compound	space group	functional	result
AgScOBr	Pmmn	r2SCAN+rVV10, from the optical spectrum	plasma energy of the free electrons 3.40 eV
Cu2Sb	I4/mmm	DFT-PBEsol	phonon-limited resistivity at 300 K along the best direction 10.45 μΩ cm; ratio of the highest to the lowest resistivity by direction 1.34; phonon-limited resistivity at 77 K by Ziman's formula 2.24 μΩ cm; rise of the phonon-limited resistivity with temperature at 300 K 0.35 % per K; Drude lifetime of the electrons at 300 K 9.1 fs; plasma energy in PBEsol 6.88 eV
Bi2CsIK4	P4/mmm	DFT-PBE	formation energy -0.56 eV per atom
AsKRh	P4/nmm	r2SCAN+rVV10	density 4.32 g/cm³; energy above competing phases -3 meV/atom; cohesive energy 3.85 eV/atom; states at Fermi level 0.55 per eV per atom
FO2RbSe	Cmc2_1	DFT-r2SCAN	volume 18.4 Å³ per atom
CsSb4O6Cl	P6/mmm	r2SCAN+rVV10	volume 22.6 Å³ per atom
AlCuGaIr	Cmme	DFT-r2SCAN	net magnetic moment 0.00 μB per atom
BrCa2N	R-3m	r2SCAN+rVV10	density-of-states mass of the electrons 1.40 mₑ; electron mass in the lightest direction 0.57 mₑ; electron mass in the heaviest direction 0.62 mₑ; electrons' distance to the next band at their edge 1.52 eV; density-of-states mass of the holes 19.78 mₑ; hole mass in the lightest direction 4.14 mₑ